Q: What does DFT-PBEsol give for MnO (I-4m2) (cell parameters taken from CoO) (remark: doubtful)?
A: The electronic density of states near the Fermi level (within about 0.4 eV) is 0.092 states/eV per atom.

Task: estimate the DFT-PBE result for Cu2O (Pn-3m).
Answer: lowest zone-center optical phonon frequency (negative if imaginary) 68.89 cm^-1

Q: What does rev-vdW-DF2 give for GeBi2Sb2S7 (P-3m1)?
A: The electron effective mass m* is 0.24 m_e.

Q: What does DFT (LDA) give for 10H-ZnS (P6_3mc) (uniaxially strained by +4.5% along [0001], zero transverse strain)?
A: The energy relative to the unstrained structure is 17.22 meV atom⁻¹ and the applied uniaxial stress (σ > 0 for tension) is 6.290 GPa.

Task: estimate the DFT-PBEsol result for In3AlN4 (Pm) (+0.75% biaxial strain in the (100) plane).
Answer: average volume per atom 14.2 Å^3/atom

Task: estimate the GLLB-SC result for ordered Sn0.75Ge0.25O2 (Pmmm) (under biaxial strain of -1.5% in the (001) plane).
Answer: computed minimum vertical band gap 3.107 eV

Q: What does WC give for cubic ZrO2 (P = 7.5 GPa)?
A: The electron effective mass m* is 0.73 m_e.

Task: estimate the DFT (r2SCAN) result for Sn2Si5Ge (P3m1) (+1% uniaxial strain along [11-20]).
Answer: unit-cell edge length a 4.058 Å, lattice constant c 13.37 Å, crystal density 3.899 g cm⁻³, average nearest-neighbor distance ⟨dNN⟩ 2.451 Å, shortest Si nearest-neighbour distance 2.383 Å and longest center-to-vertex distance in the Si coordination polyhedron 2.601 Å